First-principles data

compound & case & functional & remark & result \\
\hline
amorphous SiO2 with 4.1 OH groups/nm² & F atom (bonded to Ta; F-Ta 1.84 Å) of intact adsorbed TaF5, coverage 0.69 per nm² & PBEsol ΔSCF on r2SCAN+rVV10 geometries & not checked against measurements; one small patch, and a learned potential made the glass; the surface is metastable, as it has a lower form & F 1s core-level shift vs. the mean of the 5 F atoms bonded to Ta in gas-phase TaF5 -1.07 eV \\
(3OH + H2O)/GaN(0001) with one adsorbate on each top-layer Ga & F atom (in F6Mo; bonded to Mo; accepting an H bond from O; one of 4 alike) of reacted MoF6 (turned into F6MoO (with O from the slab, on Ga)), coverage 0.95 per nm² & r2SCAN ΔSCF on r2SCAN+rVV10 geometries & not checked against measurements; the slab has an unscreened polarization field; the surface is metastable, as it has a lower form; other products may be lower & F 1s XPS chemical shift referenced to the F atom bonded to Mo in the free MoF6 molecule -3.28 eV; initial-state contribution to the F 1s core-level shift relative to F bonded to Mo in gas-phase MoF6 -2.11 eV; final-state term of ΔBE(F 1s) vs. gas-phase MoF6 (reference F bonded to Mo) -1.17 eV \\